Simulation summary

orthorhombic BaITe(010) surface [Immm], 16.2 Å thin film; HSE06; electron affinity 3.32 eV
trigonal radium cadmium arsenide (RaCd2As2) [P-3m1], (11-20) slab, 6.8 Å thin film; r2SCAN; electron affinity 3.29 eV
Ga3N2P [Cmc21], (010) surface, 8.8 Å film; r2SCAN+D4; electron affinity 3.68 eV
Sr2SiO4 [Fddd], (001) surface, 9.7 Å film; HSE06; electron affinity 1.87 eV